| crystal | space group | case | functional | average volume per atom [Å³/atom] |
|---|---|---|---|---|
| Mo<sub>3</sub>N<sub>5</sub>Ta<sub>2</sub> | P-6m2 | - | PET-OMat-S (machine-learned potential) | 10.5 |
| CsMg<sub>2</sub>NaSb<sub>2</sub> | P4mm | - | optPBE-vdW | 34.8 |
| AlFe<sub>2</sub>Zr<sub>2</sub> | Immm | -1.5% uniaxial strain along [100] | r2SCAN meta-GGA | 16.0 |
| AuInSTe | I2<sub>1</sub>2<sub>1</sub>2<sub>1</sub> | - | r²SCAN+SOC | 28.3 |
| HfN<sub>4</sub>NbRu<sub>2</sub> | P3m1 | - | GGA-PBEsol | 12.2 |
| C<sub>2</sub>HfSiTa<sub>2</sub> | I4mm | - | GGA-PBEsol | 14.2 |
| CaCdGe | P4/nmm | - | GGA-PBEsol | 23.0 |
| Au<sub>2</sub>MgY | P6<sub>3</sub>/mmc | - | r2SCAN meta-GGA | 21.1 |